Simulation summary

Q: What does DD-r²SCANH with spin-orbit coupling give for 2H-molybdenum ditelluride?
A: The excess of the least direct gap over the band gap by DD-r2SCANH is 0.07 eV.

Task: estimate the DFT-PBEsol result for Ta₂Co₂NiGe (Cmcm).
Answer: net moment 0.0 μB per atom

Task: estimate the DFT (r2SCAN) result for IrBe₃ (Fm3̄m).
Answer: density 9.40 g/cm³, cohesive energy 5.00 eV/atom and states at Fermi level 0.25 per eV per atom

Task: estimate the hybrid DFT (HSE06) result for BaCaS₂ (R3̄m).
Answer: calculated band gap 3.1 eV